Calculated properties

Task: estimate the ωB97M-V//ωB97X-D3(BJ) result for the gas-phase dissociation TeO2(OH)⁺ (rearranged) → TeO2⁺ + OH (remark: not checked against measurements).
Answer: dissociation energy (T = 0 K) 3.08 eV